DFT-r2SCAN predicts that the (110) facet of RhV (space group Cmmm, no. 65) (top layer V, then Rh) has an outward relaxation of surface V atoms relative to the slab center of -0.05 angstrom.